Pb2STe3Zn2 in No. 6 by GGA-PBEsol -> mh* (harmonic average over directions) 0.327 m0, VRH shear modulus G 18.19 GPa, Young's modulus (Voigt–Reuss–Hill average) 47.44 GPa, Poisson's ratio (Voigt–Reuss–Hill average) 0.304, longitudinal sound speed in the polycrystalline material 3.069 km s⁻¹
Cd3SSeTe in Cm by r2SCAN meta-GGA (remark: doubtful) -> mh* (harmonic average over directions) 0.255 m0
NaSc2BiO6 in R3 by WC (remark: doubtful) -> mh* (harmonic average over directions) 5.026 m0
LiNa2Sb in No. 216 by DFT-LDA -> mh* (harmonic average over directions) 0.210 m0